{"formula": "VSi2 contact to AlGaSb2(001)", "xc": "r2SCAN with HSE06 band edges", "remark": "this method failed a lab check: a barrier's change between two contacts on one III–V crystal; this method failed a lab check: a barrier's change between two nitrides or other such compounds on Si or Ge", "n-type Schottky barrier [eV]": 0.659, "p-type Schottky barrier [eV]": 0.189}
{"formula": "Nb4O5", "sg": "P42/nmc, no. 137", "xc": "DFT-r2SCAN", "K0 [GPa]": 247}
{"formula": "BaTe2(100) [I4/mcm] with a TaRu(110) [P4/mmm] overlayer, coincidence cell 2", "xc": "r2SCAN+rVV10", "shortest interatomic distance across the interface [angstrom]": 2.70, "interfacial dipole [eV]": 0.671}
{"formula": "1L-WSe2/1L-HfNCl", "xc": "r2SCAN+rVV10", "areal binding energy [meV/Å²]": 14.8, "d_interlayer [angstrom]": 3.52, "interfacial dipole [eV]": 0.0706}
{"formula": "CaSe(100) [Fm-3m]/Na2O(110) [Fm-3m]", "xc": "r2SCAN+rVV10 with HSE06 band edges", "Ev(CaSe) - Ev(Na2O) [eV]": 1.16, "Ec(CaSe) - Ec(Na2O) [eV]": 0.419}
{"formula": "BaTiO3(100) [Amm2] with a Cu2HgSiTe4(001) [I-42m] overlayer", "xc": "r2SCAN+rVV10", "W_sep [J/m2]": 0.587, "shortest interatomic distance across the interface [angstrom]": 1.94, "interfacial dipole [eV]": 0.323}
{"formula": "CoRe gate on amorphous Al2O3", "xc": "r2SCAN with HSE06 band edges", "remark": "a learned potential made the glass; doubtful", "p-type Schottky barrier [eV]": 3.94}
{"formula": "InSb(100) [F-43m] with a KAs(001) [P212121] overlayer", "xc": "r2SCAN+rVV10", "W_sep [J/m2]": 0.648, "shortest interatomic distance across the interface [angstrom]": 2.78, "interfacial dipole [eV]": -2.97}
{"formula": "Sr3V2O8(0001) [R-3m] with a CaPdF6(01-12) [R-3] overlayer", "xc": "r2SCAN+rVV10", "W_sep [J/m2]": 0.563, "shortest interatomic distance across the interface [angstrom]": 2.49, "interfacial dipole [eV]": 2.40}
{"formula": "SnSb2Te4 on HfNBr", "xc": "r2SCAN+rVV10 with HSE06 band edges", "Ec(SnSb2Te4) - Ec(HfNBr) [eV]": -0.336}
{"formula": "MgAs4(100) [P41212] with a PtSe2(0001) [P-3m1] overlayer", "xc": "r2SCAN+rVV10", "remark": "this method failed a lab check: work of separation", "W_sep [J/m2]": 0.269}
{"formula": "P63/mmc C(0001) on Fm-3m K2S(111)", "xc": "r2SCAN+rVV10", "shortest interatomic distance across the interface [angstrom]": 3.15, "interfacial dipole [eV]": 1.18}
{"formula": "Ga2O3(01-12) [R-3c]/Ca2Ta2O7(100) [Fd-3m]", "xc": "r2SCAN+rVV10 with HSE06 band edges", "Ev(Ga2O3) - Ev(Ca2Ta2O7) [eV]": -2.03, "Ec(Ga2O3) - Ec(Ca2Ta2O7) [eV]": -1.11}
{"formula": "Al(111) [Fm-3m]/SrF2(111) [Fm-3m] stack", "xc": "r2SCAN+rVV10 with HSE06 band edges", "remark": "this method failed a lab check: a barrier's change between two metals on one substrate", "n-type Schottky barrier [eV]": 1.98, "p-type Schottky barrier [eV]": 7.09}
{"formula": "amorphous SiO2/HfO2 with an oxide layer of 75% La and 25% Al", "xc": "DFT-r2SCAN", "remark": "a learned potential made the glass", "Vth change [V]": -0.486, "increase in total thickness (Δd) [angstrom]": 2.66, "E_form per cation w.r.t. crystalline oxide [eV]": -0.360}
{"formula": "Zn2V2O7(021) [C2/m]/Si3Ge(112) [P-4m2] [diamond structure (110)]", "xc": "r2SCAN+rVV10 with HSE06 band edges", "Ev(Zn2V2O7) - Ev(Si3Ge) [eV]": -3.15, "Ec(Zn2V2O7) - Ec(Si3Ge) [eV]": -0.528}
{"formula": "Bi(0001)/NbC(110) stack", "xc": "r2SCAN+rVV10", "W_sep [J/m2]": 1.26, "Young's contact angle [degrees]": 0, "vertical distance across the interface [angstrom]": 2.32}
{"formula": "Fm-3m LaS(100) on I4/mcm Ba3TiS5(001)", "xc": "r2SCAN+rVV10", "shortest interatomic distance across the interface [angstrom]": 2.76, "interfacial dipole [eV]": -0.762}
{"formula": "In3Rh2Lu3", "sg": "P-62m, no. 189", "case": "partner: Mg(0001), face: (1 0 0)", "xc": "DFT-PBEsol", "DFT-PBEsol W_adh for the interface with Mg(0001) [J/m2]": 1.78, "wetting ratio Wad/2γ with Mg(0001) (PBEsol)": 1.414}
{"formula": "CuBr(110) [F-43m] with an AlAs(110) [F-43m] overlayer", "xc": "r2SCAN+rVV10", "W_sep [J/m2]": 1.05, "shortest interatomic distance across the interface [angstrom]": 2.29, "interfacial dipole [eV]": 0.230}
{"formula": "SrTiO3(100) [Pm-3m] with a VIr3(100) [Pm-3m] overlayer", "xc": "r2SCAN+rVV10", "shortest interatomic distance across the interface [angstrom]": 1.96, "interfacial dipole [eV]": 0.843}
{"formula": "Rb2SnCl6(110) [Fm-3m] with a ZnWO4(110) [P2/c] overlayer", "xc": "r2SCAN+rVV10", "W_sep [J/m2]": 0.262, "shortest interatomic distance across the interface [angstrom]": 2.50, "interfacial dipole [eV]": 0.838}
{"formula": "La2Si2O7(001) [P21/c]/LaAsTe(100) [Pnma]", "xc": "r2SCAN+rVV10 with HSE06 band edges", "Ev(La2Si2O7) - Ev(LaAsTe) [eV]": -3.90, "Ec(La2Si2O7) - Ec(LaAsTe) [eV]": 2.59}
{"formula": "GaSb(110) [F-43m] with a Ti3Ge(110) [I-4] overlayer", "xc": "r2SCAN+rVV10", "shortest interatomic distance across the interface [angstrom]": 2.60, "interfacial dipole [eV]": -0.922}
{"formula": "SrCaSi(001) [Pnma] with a Sb(01-15) [R-3m] overlayer", "xc": "r2SCAN+rVV10", "shortest interatomic distance across the interface [angstrom]": 2.59, "interfacial dipole [eV]": 1.85}
{"formula": "ZnSe–CdSe heterointerface, pseudomorphic on Zn0.52Cd0.48Se(001)", "xc": "HSE06 + SOC", "Ec(CdSe) - Ec(ZnSe) [eV]": -0.746, "Ev(ZnSe) - Ev(CdSe) [eV]": 0.00114, "theoretical band gap of ZnSe [eV]": 2.04, "theoretical band gap of CdSe [eV]": 1.30, "experimental value": "the interface of CdSe with ZnSe: conduction band offset 826 meV (in size), valence band offset 230 meV (in size)"}
{"formula": "Pnma NiSi(001) on I4/mmm Ca4As2O(001)", "xc": "r2SCAN+rVV10", "shortest interatomic distance across the interface [angstrom]": 2.43, "interfacial dipole [eV]": 2.03}
{"formula": "WGe2 on CdS(10-10)", "xc": "r2SCAN with HSE06 band edges", "remark": "this method failed a lab check: a barrier's change between two contacts on one III–V crystal; this method failed a lab check: a barrier's change between two nitrides or other such compounds on Si or Ge", "n-type Schottky barrier [eV]": 0.399, "p-type Schottky barrier [eV]": 1.76}
{"formula": "P63/mmc Ti2AlN(0001) on P63/m Si3N4(10-10)", "xc": "r2SCAN+rVV10", "remark": "this method failed a lab check: work of separation", "W_sep [J/m2]": 4.06}
{"formula": "InVO4(001) [Cmcm] with a ScS(100) [Fm-3m] overlayer", "xc": "r2SCAN+rVV10", "remark": "this method failed a lab check: work of separation", "W_sep [J/m2]": 1.93}
{"formula": "CdS(100) [F-43m] with a Cs2S(001) [Pnma] overlayer", "xc": "r2SCAN+rVV10", "W_sep [J/m2]": 0.290, "shortest interatomic distance across the interface [angstrom]": 3.33, "interfacial dipole [eV]": -2.66}
{"formula": "Zn(0001)/Sr-terminated SrHfO3(101) stack", "xc": "r2SCAN+rVV10", "vertical distance across the interface [angstrom]": 2.66}